With r2SCAN, we obtain for Ce2Zn3Ge6 (Cmcm) a ρλ along the worst axis of 105 ×10⁻¹⁶ Ω m² and a transport spin polarisation of -8 %.

With r2SCAN, we obtain for Pd2AgGa6 (C2/m) a ρλ along the worst axis of 15.2 ×10⁻¹⁶ Ω m².

Calculations on V2Rh3Ir3 (Pmmm) with r2SCAN yield a ρλ along the worst axis of 12.2 ×10⁻¹⁶ Ω m².

Calculations on SrRhPtAl5 (Imm2) with r2SCAN yield a ρλ along the worst axis of 20.1 ×10⁻¹⁶ Ω m².

With r2SCAN, we obtain for ScCrAl5 (P4/mmm) a ρλ along the worst axis of 54.5 ×10⁻¹⁶ Ω m².

Calculations on HfTiAgAu (P4mm) with r2SCAN yield a ρλ along the worst axis of 25.9 ×10⁻¹⁶ Ω m².

With r2SCAN, we obtain for AgZnSb (C2/m) a ρλ along the worst axis of 126 ×10⁻¹⁶ Ω m².

With r2SCAN, we obtain for PdRhSe3 (R-3) a ρλ along the worst axis of 21.7 ×10⁻¹⁶ Ω m².

With r2SCAN, we obtain for MgIrSi (Pnma) a ρλ along the worst axis of 23.8 ×10⁻¹⁶ Ω m².

Calculations on TbFe6Ge6 (Cmcm) with r2SCAN yield a ρλ along the worst axis of 39.9 ×10⁻¹⁶ Ω m².

With r2SCAN+rVV10, we obtain for KZr2Te6 (Amm2) a ρλ along the worst axis of 934 ×10⁻¹⁶ Ω m².

With r2SCAN, we obtain for HfPd2Cu (Pmmn) a ρλ along the worst axis of 18.2 ×10⁻¹⁶ Ω m².

With r2SCAN, we obtain for Rh2MoGa (P4/mmm) a ρλ along the worst axis of 13.1 ×10⁻¹⁶ Ω m².

With r2SCAN, we obtain for BaSrLa2Ir (P4/mmm) a ρλ along the worst axis of 32.3 ×10⁻¹⁶ Ω m².

Calculations on Ti5VSb2 (P-4m2) with r2SCAN yield a ρλ along the worst axis of 17.7 ×10⁻¹⁶ Ω m².

With r2SCAN, we obtain for SmNiGa2 (Cmmm) a ρλ along the worst axis of 45.8 ×10⁻¹⁶ Ω m².

Calculations on Sc5Mg4Co2 (Pbam) with r2SCAN yield a ρλ along the worst axis of 78.3 ×10⁻¹⁶ Ω m².

With r2SCAN, we obtain for Cu5As (Cmmm) a ρλ along the worst axis of 11.2 ×10⁻¹⁶ Ω m².

Calculations on YSc2Pd2 (P4/mbm) with r2SCAN yield a ρλ along the worst axis of 28.8 ×10⁻¹⁶ Ω m².

Calculations on Sr2Pt3Al5 (Ibam) with r2SCAN yield a ρλ along the worst axis of 34.6 ×10⁻¹⁶ Ω m².

With r2SCAN+rVV10, we obtain for Ge5Te6 (C2/m) a ρλ along the worst axis of 21.8 ×10⁻¹⁶ Ω m².

Calculations on La2Pt4CuP3 (P-4m2) with r2SCAN yield a ρλ along the worst axis of 52.5 ×10⁻¹⁶ Ω m².

With r2SCAN, we obtain for SrPd6Cu6 (Immm) a ρλ along the worst axis of 19.2 ×10⁻¹⁶ Ω m².

With r2SCAN, we obtain for ScPt2Si (Cmcm) a ρλ along the worst axis of 35.4 ×10⁻¹⁶ Ω m².

Calculations on VFe6Ge (P4/mmm) with r2SCAN yield a ρλ along the worst axis of 15.9 ×10⁻¹⁶ Ω m² and a transport spin polarisation of 51 %.

With r2SCAN, we obtain for BaAg4Ge (Cmcm) a ρλ along the worst axis of 44.1 ×10⁻¹⁶ Ω m².

Calculations on Ba2PtGaN (P21/m) with r2SCAN+rVV10 yield a ρλ along the worst axis of 204 ×10⁻¹⁶ Ω m².

With r2SCAN, we obtain for Ca3AlSi3 (C2/m) a ρλ along the worst axis of 91.2 ×10⁻¹⁶ Ω m².

With r2SCAN, we obtain for TaIrB3 (Cmcm) a ρλ along the worst axis of 26.2 ×10⁻¹⁶ Ω m².

With r2SCAN, we obtain for ErRh2B2C (I4/mmm) a ρλ along the worst axis of 15.1 ×10⁻¹⁶ Ω m².

Calculations on NiPt2Cu5 (Pbam) with r2SCAN yield a ρλ along the worst axis of 11.5 ×10⁻¹⁶ Ω m² and a transport spin polarisation of 46 %.

Calculations on Ce2NiN2 (I4/mmm) with r2SCAN yield a ρλ along the worst axis of 51.0 ×10⁻¹⁶ Ω m².